DFT results

MoZn7 (space group Fm-3m, cubic) by DFT (r2SCAN) → volume 14 Å³/atom
Ca2BC2N2(CN) (space group R3m, rhombohedral) by DFT (r2SCAN) → formation energy -0.3 eV/atom